First-principles data

* Al2SbAsTe6 (space group Pm, #6): r2SCAN+D3 density 5.28 g/cm3
* CuAuO2 (space group C2/m, #12): DFT (PBE) density 8.74 g/cm3, E_hull (compound itself excluded from the hull) -30 meV/atom, cohesion energy 3.55 eV/atom, total density of states (TDOS) at EF 0.62 per eV per atom
* BiFeF6 (space group R-3, #148): r2SCAN+U density 5.18 g/cm3, E_hull (compound itself excluded from the hull) 54 meV/atom
* cubic potassium hexafluorosilicate: r2SCAN+rVV10 density 2.93 g/cm3, E_hull (compound itself excluded from the hull) 5 meV/atom, cohesion energy 4.79 eV/atom [experimental value: density 2.665 g/cm³ (cubic, 290 K)]
* Mn6Fe3InGa2 (space group Imm2, #44): DFT (r2SCAN) density 7.40 g/cm3, cohesion energy 3.50 eV/atom, total density of states (TDOS) at EF 0.627 per eV per atom
* SrRu2Sb2 (space group I4/mmm, #139): DFT (r2SCAN) density 7.81 g/cm3, E_hull (compound itself excluded from the hull) 48 meV/atom, cohesion energy 4.40 eV/atom, total density of states (TDOS) at EF 0.31 per eV per atom
* HfV2H4 (space group I4_1/a, #88): DFT (PBE) density 8.21 g/cm3, E_hull (compound itself excluded from the hull) 3 meV/atom, cohesion energy 4.05 eV/atom, total density of states (TDOS) at EF 0.51 per eV per atom
* Bi3O2ClF4 (space group P-1, #2): r2SCAN+rVV10 density 7.65 g/cm3, E_hull (compound itself excluded from the hull) 94 meV/atom, cohesion energy 3.86 eV/atom